DFT results

SbO₂(OH) (space group #14) by DFT (r2SCAN) => net moment 0.00 μB per atom
Ta4W (space group I4/m) by DFT-PBEsol => net moment 0.00 μB per atom